Computed values

Within PBEsol+DMFT, Mn3Pt (P-4m2) (+0.8% uniaxial strain along [100]) is found to have a largest lasting moment of a d shell in the paramagnet of 2.969 μB and a largest instantaneous moment of a d shell of 3.296 μB. Ti5Mg2 (No. 12) (+2.25% strain applied along the [010] axis) was studied in DFT (r2SCAN), where its theoretical band gap equals 0.00 eV. Within DFT (r2SCAN), Sc4PdNi3 (No. 166) ((0001) biaxial strain, ε = -1%) is found to have a density of states within about 0.2 eV of the Fermi level of 0.652 states/eV per atom, an energy relative to the unstrained cell of 2.070 meV/atom and a mean in-plane stress, positive in tension of -1.947 GPa. NaAgBaFeV2O8 (P3m1) (+1% biaxial strain in the (0001) plane) was studied in DFT (PBEsol), where its volume equals 12.8 Å³/atom. Within MS-B86bl, ZrVS3Se (No. 6) (+0.75% strain applied along the [010] axis) is found to have a density of states within about 0.2 eV of the Fermi level of 0.307 states/eV per atom, a spin polarisation near the Fermi level of 76.20 % and a largest spin moment on one atom of 1.305 μB. CoWAs2 (P63/mmc) was studied in RPA@r²SCAN, where its formation energy equals -0.10 eV/atom. Within hybrid DFT (HSE06), ZrTi3B2 (No. 2) ((100)-plane biaxial strain: +1.5%, cell clamped out of plane) is found to have a theoretical band gap of 0.00 eV. IrNi (No. 141) was studied in hybrid DFT (HSE06), where its volume equals 12.2 Å³/atom. Within DFT (PBEsol), NiFe (No. 221) is found to have a density of states within about 0.2 eV of the Fermi level of 1.592 states/eV per atom, a mean Fermi velocity of 2.608 10⁵ m/s, a spin polarisation near the Fermi level of -78.36 % and a largest spin moment on one atom of 2.736 μB. As measured, Fe0.5Ni0.5 (alloy, Fm-3m) has an ordered moment of 2.54 μB (single crystal, for Fe, 300 K, disordered, neutron scattering). BaLaN (P4/nmm) was studied in MACE-MPA-0 (machine-learned potential), where its formation energy equals -0.76 eV/atom. Within DFT (r2SCAN), InGaN2 (R3m) is found to have a volume of 13.5 Å³/atom. Within DFT (r2SCAN), Mg4Zn3Se5Te2 (R3m) is found to have a volume of 21.2 Å³/atom. Within GFN1-xTB (tight binding), Ti3VC3 (No. 63) is found to have a shear modulus (Hill average) of 112.0 GPa, a Young's modulus (Hill average) of 288.5 GPa, a Poisson's ratio (Hill average) of 0.288, a longitudinal speed of sound in a polycrystal of 8.446 km/s, a transverse speed of sound in a polycrystal of 4.608 km/s and an elastic Debye temperature of 701.6 K. Within DFT (r2SCAN), Cs2CaPbBr6 (Fm-3m) is found to have a volume of 39.7 Å³/atom. Mn2Ga2Se5 (No. 164) was studied in r²SCAN+rVV10 (remark: not the ground state), where its lowest optical phonon at the zone centre (negative if imaginary) equals 31.31 cm⁻¹. Within DFT (PBEsol), ZrCrPt6 (P4/mmm) is found to have a density of states within about 0.2 eV of the Fermi level of 0.990 states/eV per atom, a spin polarisation near the Fermi level of 55.59 %, a largest spin moment on one atom of 2.914 μB, a magnetocrystalline anisotropy per volume (positive for an easy axis) of 0.289 MJ/m³ and an orbital moment of the most magnetic element of 0.130 μB.